According to transition-state theory on optB88-vdW//r2SCAN+rVV10, bis(tert-butylimido)bis(dimethylamido)molybdenum adsorbed on a full inhibitor layer of acetic acid (bound by AcOH + NH2* → C2H3O2* + NH3; 4.3 per nm²), less one molecule per cell, on amorphous Si₃N₄ with 4.3×10¹⁴ cm⁻² NH₂ and 4.3×10¹⁴ cm⁻² NH (supercell area 1.16 nm², p_gas = 10 Pa) (remark: not checked against measurements; one patch of a glass that a learned potential made; the slab has a lower form; with estimated vibrations) has a log10 of the fractional coverage of physisorbed or chemisorbed intact molecules in equilibrium with the gas at 250 °C, not counting reactions of -4.5.

At the transition-state theory on optB88-vdW//r2SCAN+rVV10 level, bis(tert-butylimido)bis(dimethylamido)molybdenum adsorbed on a full inhibitor layer of butanal (bound by butanal → C4H7O* + ½ H2; 5.9 per nm²) on pristine Mo(110) (supercell area 1.54 nm², p_gas = 10 Pa) (remark: not checked against measurements; with estimated vibrations) shows a log10 of the fractional coverage of physisorbed or chemisorbed intact molecules in equilibrium with the gas at 250 °C, not counting reactions of -7.7.

At the transition-state theory on HSE06-D3(BJ)//r2SCAN+rVV10 level, GaCl3 adsorbed on amorphous SiO2 with 4.1 OH per nm² (1.45 nm² cell, gas at 10 Pa) (remark: not checked against measurements; one patch of a glass that a learned potential made; the slab has a lower form) shows a log10 of the fractional coverage of physisorbed or chemisorbed intact molecules in equilibrium with the gas at 250 °C, not counting reactions of -0.6.

According to transition-state theory on optB88-vdW//r2SCAN+rVV10, HfCl4 adsorbed on a full inhibitor layer of (dimethylamino)trimethylsilane (bound by SiMe3(NMe2) → SiC5H14N* + ½ H2; 2.0 per nm²), less one molecule per cell, on bare W(110) (1.48 nm² cell, gas at 10 Pa) (remark: not checked against measurements; with estimated vibrations) has a log10 of the fractional coverage of physisorbed or chemisorbed intact molecules in equilibrium with the gas at 250 °C, not counting reactions of 0.0.

At the transition-state theory on HSE06-D3(BJ)//r2SCAN+rVV10 level, H2 adsorbed on AlN(0001), with NH2 on three in four of the top Al atoms and NH3 on the rest, carrying the product of Mo(CO)6 → Mo(CO)5* + CO (supercell area 1.00 nm², p_gas = 10 Pa) (remark: not checked against measurements; the polar slab has an unscreened field) shows a log10 of the fractional coverage of physisorbed or chemisorbed intact molecules in equilibrium with the gas at 250 °C, not counting reactions of -6.7.

According to transition-state theory on optB88-vdW//r2SCAN+rVV10, bis(ethylbenzene)molybdenum adsorbed on a full inhibitor layer of (dimethylamino)trimethylsilane (bound by SiMe3(NMe2) + H* → SiC3H9* + C2H7N; 2.7 per nm²), less one molecule per cell, on amorphous Al2O3 with 7.2 OH per nm² (1.11 nm² cell, gas at 10 Pa) (remark: not checked against measurements; crowded by its periodic images; one patch of a glass that a learned potential made; the slab has a lower form; with estimated vibrations) has a log10 of the fractional coverage of physisorbed or chemisorbed intact molecules in equilibrium with the gas at 250 °C, not counting reactions of -3.0.

According to transition-state theory on r2SCAN+rVV10, HfCl4 adsorbed on a full inhibitor layer of CF3COOH (bound by CF3COOH → C2O2F3* + ½ H2; 6.1 per nm²), less one molecule per cell, on bare Cu(111) (1.48 nm² cell, gas at 10 Pa) (remark: not checked against measurements; it binds more strongly between the inhibitors; rates may be too high at low temperature; with estimated vibrations) has a log10 of the fractional coverage of physisorbed or chemisorbed intact molecules in equilibrium with the gas at 250 °C, not counting reactions of -6.7.

At the transition-state theory on ωB97M-V//r2SCAN+rVV10 level, tricarbonyl(trimethylenemethane)ruthenium adsorbed on a full inhibitor layer of acetic acid (bound by AcOH + OH* → C2H3O2* + H2O; 6.7 per nm²), less one molecule per cell, on a-HfO₂ slab with 6.7 surface OH per nm² (supercell area 1.19 nm², p_gas = 10 Pa) (remark: not checked against measurements; one patch of a glass that a learned potential made; with estimated vibrations) shows a log10 of the fractional coverage of physisorbed or chemisorbed intact molecules in equilibrium with the gas at 250 °C, not counting reactions of -9.1.

At the transition-state theory on optB88-vdW//r2SCAN+rVV10 level, tricarbonyl(trimethylenemethane)ruthenium adsorbed on a full inhibitor layer of 1-hexyne (bound by BuCCH → C6H9* + ½ H2; 5.6 per nm²) on TiN(100) (clean surface) (supercell area 1.78 nm², p_gas = 10 Pa) (remark: not checked against measurements; its electronic state is in doubt; with estimated vibrations) shows a log10 of the fractional coverage of physisorbed or chemisorbed intact molecules in equilibrium with the gas at 250 °C, not counting reactions of -9.5.

At the transition-state theory on optB88-vdW//r2SCAN+rVV10 level, tricarbonyl(2,3-dimethylbutadiene)ruthenium adsorbed on a full inhibitor layer of bis(dimethylamino)dimethylsilane (bound by SiMe2(NMe2)2 → SiC6H17N2* + ½ H2; 1.9 per nm²) on pristine Ru(0001) (supercell area 1.57 nm², p_gas = 10 Pa) (remark: not checked against measurements; with estimated vibrations) shows a log10 of the fractional coverage of physisorbed or chemisorbed intact molecules in equilibrium with the gas at 250 °C, not counting reactions of -8.7.

According to transition-state theory on rev-vdW-DF2//r2SCAN+rVV10, HfCl4 adsorbed on a full inhibitor layer of acetic acid (bound by AcOH → C2H3O2* + ½ H2; 7.2 per nm²), less one molecule per cell, on pristine Pt(111) (supercell area 1.67 nm², p_gas = 10 Pa) (remark: not checked against measurements; with estimated vibrations) has a log10 of the fractional coverage of physisorbed or chemisorbed intact molecules in equilibrium with the gas at 250 °C, not counting reactions of -6.4.

According to transition-state theory on r2SCAN+rVV10, tetrakis(dimethylamido)hafnium adsorbed on a full inhibitor layer of acetic acid (bound by AcOH + OH* → C2H3O2* + H2O; 5.7 per nm²) on OH-terminated wz-CoO(0001), 5.7 bridge-bonded OH per nm², a model for cobalt's native oxide (supercell area 1.40 nm², p_gas = 10 Pa) (remark: not checked against measurements; with estimated vibrations) has a log10 of the fractional coverage of physisorbed or chemisorbed intact molecules in equilibrium with the gas at 250 °C, not counting reactions of -10.5.

At the transition-state theory on r2SCAN+rVV10 level, HfCl4 adsorbed on a-Ta₂O₅ slab with 4.7 surface OH per nm² (supercell area 1.27 nm², p_gas = 10 Pa) (remark: not checked against measurements; one patch of a glass that a learned potential made; the slab has a lower form) shows a log10 of the fractional coverage of physisorbed or chemisorbed intact molecules in equilibrium with the gas at 250 °C, not counting reactions of 0.0.

At the transition-state theory on r2SCAN+rVV10 level, tetrakis(dimethylamido)hafnium adsorbed on a full inhibitor layer of (dimethylamino)trimethylsilane (bound by SiMe3(NMe2) + H* → SiC3H9* + C2H7N; 2.5 per nm²), less one molecule per cell, on amorphous RuO₂ film on Ru(0001) bearing 3.8 OH/nm² (model of the native oxide on Ru) (supercell area 1.57 nm², p_gas = 10 Pa) (remark: not checked against measurements; one patch of a glass that a learned potential made; with estimated vibrations) shows a log10 of the fractional coverage of physisorbed or chemisorbed intact molecules in equilibrium with the gas at 250 °C, not counting reactions of -5.9.

According to transition-state theory on rev-vdW-DF2//r2SCAN+rVV10, bis(ethylcyclopentadienyl)ruthenium adsorbed on a full inhibitor layer of acetylacetone (enol) (bound by Hacac + OH* → C5H7O2* + H2O; 3.0 per nm²), less one molecule per cell, on hydroxylated monoclinic ZrO2(-111), with 4.5 bridging OH per nm² (1.33 nm² cell, gas at 10 Pa) (remark: not checked against measurements; the reference layer relaxed to a lower form; with estimated vibrations) has a log10 of the fractional coverage of physisorbed or chemisorbed intact molecules in equilibrium with the gas at 250 °C, not counting reactions of -8.0.

According to transition-state theory on r2SCAN+rVV10, SiCl4 adsorbed on buckled-dimer p(2×2) phase of the clean Si₀.₅Ge₀.₅ (100) face (supercell area 1.22 nm², p_gas = 10 Pa) (remark: not checked against measurements; one random arrangement of the alloy) has a log10 of the fractional coverage of physisorbed or chemisorbed intact molecules in equilibrium with the gas at 250 °C, not counting reactions of -8.1.

At the transition-state theory on optB88-vdW//r2SCAN+rVV10 level, butanethiol adsorbed on silicon (100)-(2×1) surface in which every dimer carries one NH₂ group and one hydrogen atom (NH₂ always on the same side of the row) (supercell area 1.18 nm², p_gas = 10 Pa) (remark: not checked against measurements) shows a log10 of the fractional coverage of physisorbed or chemisorbed intact molecules in equilibrium with the gas at 250 °C, not counting reactions of -6.9.